Simulation summary

Compound; Theory; Interface energy [J m⁻²]
WSi2/SiGe(110) interface; r2SCAN; 1.81
AuPb3/β-Ga2O3(100) interface; r2SCAN; 1.04
VAu2/O-terminated diamond(111) interface; r2SCAN; -5.19
YH2 on Ge(111); r2SCAN; 0.43
Sc3In on GaN(000-1); r2SCAN; -2.19
Ni2In3/Ge(111) interface; r2SCAN; 0.77
α-FeSi2/Si(110) interface, with P segregated at the interface; r2SCAN; 1.13
NbAu2 on AlN(0001); r2SCAN; 1.94